Computed values

- TiZrHf₂N₄Br₄ (Fmm2, no. 42): PBE+D3(BJ) ΔH_f -1.7 eV per atom
- CuNi₂Ir (Pmmm, no. 47): DFT (LDA) (remark: doubtful: it includes the strain energy of another functional's geometry) ΔH_f 0.1 eV per atom
- vacancy-ordered double perovskite Cs2WCl6 (Fm-3m): DFT-PBE ΔH_f -1.4 eV per atom; vs measured: formation enthalpy -1446 kJ/mol (298 K, combustion calorimetry)
- strontium manganite (SrMnO₃) (P6₃/mmc, no. 194): DFT-PBEsol (remark: not the ground state) ΔH_f -2.3 eV per atom